Computed values

C6HBr2N3O6 (C2, No. 5), pressure: 3 GPa
functional: r2SCAN+D3(BJ)
remark: without LO-TO splitting
highest zone-center phonon: 3255 cm⁻¹

PbZrPI (R3m, No. 160)
functional: MACE-MPA-0 (machine-learned potential)
remark: doubtful: it relaxed to a cell whose proportions differ from the given one's by over 8%; without LO-TO splitting
highest zone-center phonon: 295 cm⁻¹

ScPO4 (P6222, No. 180)
functional: PBEsol
remark: without LO-TO splitting
highest zone-center phonon: 1162 cm⁻¹

Pu (Fddd, No. 70), +1.2% equibiaxial strain in (010)
functional: MACE-MPA-0 (machine-learned potential)
remark: without LO-TO splitting
highest zone-center phonon: 157 cm⁻¹

UAl2 (Fd-3m)
functional: LDA
remark: doubtful; without LO-TO splitting
highest zone-center phonon: 466 cm⁻¹

IrCu4Al5 (P4/mmm)
functional: PET-OMat-S (machine-learned potential)
remark: doubtful: it relaxed to a cell whose proportions differ from the given one's by over 8%; without LO-TO splitting
highest zone-center phonon: 366 cm⁻¹

Fe4CoGa5 (P4/mmm, No. 123)
functional: SevenNet-l3i5 (machine-learned potential)
remark: without LO-TO splitting
highest zone-center phonon: 235 cm⁻¹

Zr2FeIr (P4/mmm)
functional: PBEsol
remark: without LO-TO splitting
highest zone-center phonon: 225 cm⁻¹

HfVO4 (I41md, No. 109)
functional: MACE-MPA-0 (machine-learned potential)
remark: without LO-TO splitting
highest zone-center phonon: 760 cm⁻¹

C9H11NO3 (P1, No. 1)
functional: PET-MAD-S 1.6+D3(BJ) (machine-learned potential)
remark: without LO-TO splitting
highest zone-center phonon: 3407 cm⁻¹

RuIr2AgCu4 (R-3m, No. 166)
functional: SevenNet-0 (machine-learned potential)
remark: without LO-TO splitting
highest zone-center phonon: 206 cm⁻¹

Zr2Sn (P63/mmc, No. 194)
functional: MACE-MPA-0 (machine-learned potential)
remark: without LO-TO splitting
highest zone-center phonon: 207 cm⁻¹

Cd2ZnS2Se (P3m1, No. 156)
functional: LDA
remark: without LO-TO splitting
highest zone-center phonon: 318 cm⁻¹

WCu7 (I4/mmm, No. 139)
functional: EAM (force field)
remark: without LO-TO splitting
highest zone-center phonon: 236 cm⁻¹

RbMgSb (P4/nmm, No. 129)
functional: PBEsol
remark: without LO-TO splitting
highest zone-center phonon: 259 cm⁻¹

Sn3CuNi2 (R-3c, No. 167)
functional: SevenNet-l3i5 (machine-learned potential)
remark: without LO-TO splitting
highest zone-center phonon: 238 cm⁻¹

WTl2OF5 (I4mm, No. 107)
functional: PET-OMat-S (machine-learned potential)
remark: without LO-TO splitting
highest zone-center phonon: 855 cm⁻¹

MnFeCo2Pb2 (Pmc21, No. 26)
functional: MACE-MPA-0 (machine-learned potential)
remark: without LO-TO splitting
highest zone-center phonon: 219 cm⁻¹

Ag2HfTeO6 (Fm-3m, No. 225)
functional: PET-OMat-S+D3(BJ) (machine-learned potential)
remark: without LO-TO splitting
highest zone-center phonon: 873 cm⁻¹

Rb2Cd2SbBi (P4mm, No. 99)
functional: PET-MAD-S 1.6 (machine-learned potential)
remark: without LO-TO splitting
highest zone-center phonon: 132 cm⁻¹

TlInF2 (Amm2)
functional: optB88-vdW
remark: without LO-TO splitting
highest zone-center phonon: 241 cm⁻¹

Ta6Al7 (R-3m)
functional: EAM (force field)
remark: without LO-TO splitting
highest zone-center phonon: 415 cm⁻¹

C4H12I4N2 (P-1, No. 2), pressure: 3 GPa
functional: r2SCAN
remark: without LO-TO splitting
highest zone-center phonon: 3247 cm⁻¹

V2Ni5Pd5 (Pmmm, No. 47)
functional: PET-OMat-S (machine-learned potential)
remark: without LO-TO splitting
highest zone-center phonon: 260 cm⁻¹

TiZrCN (P4/mmm, No. 123)
functional: optB88-vdW
remark: without LO-TO splitting
highest zone-center phonon: 634 cm⁻¹

Gd2Zn2In (P4/mbm, No. 127)
functional: r2SCAN
remark: without LO-TO splitting
highest zone-center phonon: 205 cm⁻¹

MnNi3S4 (P-43m, No. 215)
functional: PET-OMat-S (machine-learned potential)
remark: without LO-TO splitting
highest zone-center phonon: 427 cm⁻¹

Co8InGeAl6 (Fmmm, No. 69)
functional: MACE-MPA-0 (machine-learned potential)
remark: without LO-TO splitting
highest zone-center phonon: 351 cm⁻¹

Cd3Hg2S4Se (I-4m2, No. 119)
functional: Stillinger-Weber (force field)
remark: without LO-TO splitting
highest zone-center phonon: 378 cm⁻¹

Sr4Ni3Sb (Pmm2, No. 25)
functional: MACE-MPA-0 (machine-learned potential)
remark: without LO-TO splitting
highest zone-center phonon: 186 cm⁻¹

NbRuFeIn (F-43m, No. 216)
functional: HSE12s
remark: without LO-TO splitting
highest zone-center phonon: 255 cm⁻¹

HfTaSeTe3 (Pm, No. 6)
functional: rVV10
remark: without LO-TO splitting
highest zone-center phonon: 200 cm⁻¹